According to r²SCAN+rVV10, CsCaAs in P4/nmm, #129 has a magnetic moment of 0.00 μB per atom. At the r2SCAN level, Zr$_6$OsAs$_2$ in P$\bar{6}$2m, #189 shows a magnetic moment of 0.00 μB per atom. According to r²SCAN+rVV10, K$_2$Co(CO$_3$)$_2$ in I$\bar{4}$2d, #122 has a magnetic moment of 0.00 μB per atom. At the PBEsol level, Mg$_2$Ni$_4$GeO$_8$ in I4/mmm, #139 shows a magnetic moment of 0.00 μB per atom. At the r²SCAN+D4 level, Li2NbO3 in C2/m shows a magnetic moment of 0.00 μB per atom. According to r2SCAN, LaTa$_3$ in Fm$\bar{3}$m, #225 has a magnetic moment of 0.00 μB per atom. According to r²SCAN+rVV10, RbAuS in P2$_1$/m, #11 has a magnetic moment of 0.00 μB per atom. At the r²SCAN+U level, Ag3Fe2O5 in P-1 shows a magnetic moment of 0.00 μB per atom. At the r²SCAN+rVV10 level, NiTe in R-3m shows a magnetic moment of 0.00 μB per atom. At the PBE level, Hf3Fe2IrSb3 in Imm2 shows a magnetic moment of 0.22 μB per atom. According to r²SCAN+rVV10, Cs$_4$Au$_6$S$_5$ in P31m, #157 has a magnetic moment of 0.00 μB per atom. At the r²SCAN+rVV10 level, KLi$_2$VS$_4$ in I$\bar{4}$2m, #121 shows a magnetic moment of 0.00 μB per atom. At the HSE06+D3 level, cubic perovskite AgNiF$_3$ shows a magnetic moment of 0.00 μB per atom. At the r2SCAN level, LuHfHO$_3$ in P2$_1$, #4 shows a magnetic moment of 0.00 μB per atom. At the r2SCAN level, RbLiSb$_2$O$_6$ in P$\bar{3}$1m, #162 shows a magnetic moment of 0.00 μB per atom. At the r2SCAN level, MgRhSi in Pnma, #62 shows a magnetic moment of 0.00 μB per atom. At the HSE06 level, Sr2MgSi2O7 in P21/c shows a magnetic moment of 0.00 μB per atom. According to r²SCAN+rVV10, NaIn$_4$Br$_5$ in Immm, #71 has a magnetic moment of 0.00 μB per atom. At the r2SCAN level, NaMnH$_3$ in Pm$\bar{3}$m, #221 shows a magnetic moment of 0.81 μB per atom. According to r²SCAN+rVV10, Na3SbSe4 in P-43m has a magnetic moment of 0.00 μB per atom. At the r2SCAN level, Li$_5$Mn$_2$P$_4$ in I$\bar{4}$, #82 shows a magnetic moment of 0.64 μB per atom. According to r²SCAN+rVV10, Sr2IBrF2 in P4mm has a magnetic moment of 0.00 μB per atom. At the r2SCAN level, Au$_4$Zn in Imma, #74 shows a magnetic moment of 0.00 μB per atom. At the r2SCAN level, CdGe$_2$P$_2$ in P1, #1 shows a magnetic moment of 0.00 μB per atom.